Within HSE06 on r²SCAN geometries (VASP), In substituting for Si at the I3-type (T2) stacking fault on the (0001) plane of Si (space group P6_3/mmc) (net charge -1, measured from its energy on the bulk site) (remark: not checked against measurements) is found to have a segregation energy in a hexagonally stacked layer 1.2 Å from the fault centre of 0.025 eV and an E_site at d = 2.0 Å from the fault center (cubic layer) of 0.066 eV.